Computed values

| compound | space group | system | method | remark | substitutional energy [eV] |
|---|---|---|---|---|---|
| Ca2In8Ga | #65 | Ge_{In} center (site 3 of 3), 1 of 24 replaced | DFT (LDA) | doubtful: it includes the strain energy of another functional's geometry | 0.35 |